First-principles data

Formula	Symmetry	Case	measured	Functional	Remark	Result
Cd5MgS6	Cm, monoclinic	-	-	HSE06	-	density 4.312 g/cm³; mean distance to the nearest neighbour 2.508 Å; lattice constant a 7.161 Å; lattice constant b 12.40 Å; lattice constant c 7.161 Å; β of the conventional cell 109.5 °
V3TaZn6O16	Cm, monoclinic	-	-	HSE06	-	density 5.461 g/cm³; mean distance to the nearest neighbour 1.804 Å; lattice constant a 11.71 Å; lattice constant b 6.139 Å; lattice constant c 8.310 Å; β of the conventional cell 90.11 °
ordered In0.5Ga0.5P	P-4m2, tetragonal	superlattice with 2/2 periodicity	-	r2SCAN	-	density 4.467 g/cm³; mean distance to the nearest neighbour 2.442 Å; lattice constant a 4.004 Å; lattice constant c 11.43 Å; mean distance from In to its 4 nearest neighbours 2.529 Å; mean distance from Ga to its 4 nearest neighbours 2.394 Å
rock-salt ScS	-	+1.2% [110] uniaxial strain	unstrained ScS (Fm-3m): density = 3.59 g/cm³ (pycnometry)	r2SCAN	-	density 3.603 g/cm³; mean distance to the nearest neighbour 2.603 Å; shortest distance from S to its first shell of neighbours 2.603 Å; longest distance from S to its first shell of neighbours 2.612 Å; mean transverse strain -0.355 %
Ru3Ta	P6_3/mmc, hexagonal	-	-	r2SCAN	-	density 13.84 g/cm³; mean distance to the nearest neighbour 2.701 Å; lattice constant a 5.555 Å; lattice constant c 4.349 Å; mean distance from the Ru site to its 12 nearest neighbours 2.739 Å
La2S3	R-3c, rhombohedral	-	La2S3 (γ, I-43d): density = 4.93 g/cm³	r2SCAN	-	density 4.167 g/cm³; mean distance to the nearest neighbour 2.866 Å; lattice constant a 7.362 Å; lattice constant c 19.05 Å; mean distance from the S site to its 4 nearest neighbours 2.905 Å
Ta2O5	C2/m, monoclinic	-	Ta2O5 (orthorhombic): density = 8 g/cm³	r2SCAN	doubtful: a label or description may not fit the structure that was computed	density 5.985 g/cm³; shortest distance from Ta to its first shell of neighbours 1.841 Å; longest distance from Ta to its first shell of neighbours 2.089 Å
MgTe	F-43m	+1% uniaxial strain along [110]	unstrained MgTe (wurtzite, P63mc): density = 3.85 g/cm³	r2SCAN	-	density 3.730 g/cm³; mean distance to the nearest neighbour 2.798 Å; shortest distance from Te to its first shell of neighbours 2.798 Å; longest distance from Te to its first shell of neighbours 2.803 Å; mean transverse strain -0.333 %